the reaction CH3CH2CH2* → CH3CHCH2* + H* on Al-terminated Ni2Al3(10-11) by harmonic transition-state theory on RPBE//rev-vdW-DF2 -> log₁₀ of the forward rate constant kf (s⁻¹) at 200 °C 2.0, log₁₀ of the forward rate constant kf (s⁻¹) at 300 °C 3.9, log₁₀ of the forward rate constant kf (s⁻¹) at 400 °C 5.3, common logarithm of the rate constant of the back reaction in s⁻¹ per site, at 300 °C and unit coverages 2.8
RuTi intermetallic [Pm-3m], (110) surface, 17.3 Å slab, relaxed in the 1×1 cell, cut between atomic planes 2.17 Å apart, with Ru and Ti outermost on both sides, for the Ru atom 2.18 Å below the outermost atom by r²SCAN -> outward displacement from the ideal bulk position -0.01 Å, lateral atomic relaxation from the bulk-truncated position 0.00 Å, partial charge from Bader analysis -1.32 e, d_min(Ru-Ti) 2.641 Å